formula  symmetry  case  functional  remark  result
the aqueous reaction H2O + Hf(OH)3(NH2) → NH3 + Hf(OH)4  -  undissociated molecules at 1 mol/L in pure water, no explicit solvent  DLPNO-CCSD(T)/CBS//B3LYP-D4 plus ωB97M-V/SMD solvation  checked against only a few measurements  Gibbs energy of reaction at 25 °C -64.4 kJ/mol
gas-phase reaction Cu(iPr-amd) → CuH + CH3CH(CH3)NC(CH3)NC(CH3)CH3  -  iPr-amd: N,N'-diisopropylacetamidinate  PBE0-D3(BJ)  the same calculation in ωB97M-V missed its lab check on main-group barriers; the saddle lies below the separated products  activation enthalpy at 298 K (one step) 56.9 kJ/mol; activation entropy at 298 K and 1 bar (one step) -17 J/(mol K)
wurtzite GaN  #186  Er_Ga, neutral, 1e20 defects/cm³, averaged over directions  PBEsol (partly with r²SCAN force constants) + T-matrix and Boltzmann transport  the same calculation in r2SCAN missed its lab check; from a small supercell, whose images affect the defect strongly  lattice thermal conductivity at 300 K (free paths limited by boundaries to 20 nm) 16.4 W/(m K); lattice thermal conductivity at 300 K (free paths limited by boundaries to 100 nm) 35.2 W/(m K); lattice thermal conductivity at 300 K (free paths limited by boundaries to 1000 nm) 59.0 W/(m K)
the reaction C2H4* + O* → CH2CH* + OH* on Rh(111)  -  -  harmonic transition-state theory on rev-vdW-DF2  this method missed its lab check on barriers  log10 of the forward rate constant in s⁻¹ (200 °C, per site at unit coverages) -0.2; log10 of the forward rate constant in s⁻¹ (300 °C, per site at unit coverages) 2.0; log10 of the forward rate constant in s⁻¹ (400 °C, per site at unit coverages) 3.6; log10 of the backward rate constant in s⁻¹ (300 °C, per site at unit coverages) 3.6
gas-phase reaction NH2CH2CH2NH2 → 2 CH2NH2  -  -  rev-vdW-DF2//PBE0-D3(BJ)  not checked against measurements  reaction enthalpy at 298 K 292.2 kJ/mol
a shorted capacitor of wurtzite Al0.67Sc0.33N (0001) on Ti-ended TiN(111) and under Ru(0001)  -  8 cation planes thick, ordered alloy with zigzag chains of the rarer cation, rock-salt TiN and hcp Ru strained to fit the film, abrupt single-domain model, polarized toward the top interface  TASK on r²SCAN+rVV10 geometries  the same calculation in HSE06 missed its lab check; the bottom electrode is strained by up to 5.6%  electron barrier (interface that the polarization points away from) 0.94 eV; electron barrier (interface that the polarization points toward) 2.02 eV; hole barrier (interface that the polarization points away from) 3.06 eV; hole barrier (interface that the polarization points toward) 1.98 eV
ZrSi₂  #63  Hᵢ, another low site, H next to 1 Si and 2 Zr, 1.47 Å from the nearest ideal Si site  r²SCAN+rVV10 on rescaled r²SCAN geometries  not checked against measurements  relative energy (above r2SCAN's most stable site, which has H next to 2 Si and 2 Zr; without zero-point energy) 0.02 eV
reaction AlCpI2* → AlI2* + (Cp)* on Al/Co-terminated CoAl(110)  -  -  harmonic transition-state theory on RPBE//rev-vdW-DF2  a bond is so stretched that an adsorbate may be little more than its pieces; close to its periodic image, so may depend on the cell's size; the barrier may be far too high, as the path may not begin at the reactant's lowest pose; only an estimate, as no saddle converged  log10 of the forward rate constant in s⁻¹ (200 °C) 8.7; log10 of the forward rate constant in s⁻¹ (300 °C) 9.6; log10 of the forward rate constant in s⁻¹ (400 °C) 10.1